compound, symmetry, system, functional, remark, result
Pt2Ni5(001) surface, "C2/m, No. 12", 17.0-Å-thick slab, HSE06, doubtful: it includes the strain energy of another functional's geometry, surface energy 1.76 J/m2
Sc2I3, "C2/m, No. 12", "Ti-for-Sc substitution (4-fold site), 12.5% Ti doping", rVV10, -, net spin moment of the cell 1 μB; largest spin moment on one atom 0.862 μB
YScTe(100) surface, "P4/nmm, No. 129", 10.5-Å-thick slab, HSE06, -, density of states within about 0.2 eV of the Fermi level 0.587 states/eV per atom
Ca2Ru2BC, P4mm, -, HSE06, -, elastic Debye temperature 386.0 K
cubic double perovskite Sr2AlTaO6, -, "Pd-for-Al substitution, substitution level 1/4", HSE06, doubtful: it includes the strain energy of another functional's geometry, substitution energy 8.56 eV
Ti2Zr2Se7Te, "Pm, No. 6", -, r2SCAN+rVV10, -, volume 24.7 Å³/atom
Mo3B4, "Immm, No. 71", -, r²SCAN, -, volume 9.6 Å³/atom
YPdCd, P-62m, -, PET-MAD-S 1.6 (machine-learned potential), -, shear modulus (Hill average) 24.16 GPa; Young's modulus (Hill average) 65.66 GPa; elastic constant C11 108.6 GPa; elastic constant C12 65.52 GPa; elastic constant C13 68.11 GPa; elastic constant C33 84.28 GPa